Computed values

At the RPBE on r2SCAN+rVV10 geometries level, single gold adatom on suspended monolayer GaS without defects (remark: the same calculation in r2SCAN+rVV10 missed its lab check) shows a binding energy at the global-minimum site with respect to the free atom, positive if bound of 0.68 eV and a transition-state energy for penetration relative to the free atom of 1.39 eV.
According to r²SCAN, the substitutional-interstitial Ti-H pair (Ti on the Al site) in cubic Al (Fm-3m) (1.80 Å pair in a 108-site cell, 3 host atoms common to both first shells, H–Al coordination number 3) (remark: not checked against measurements) has a pair binding energy (positive when binding is favorable) of 0.286 eV.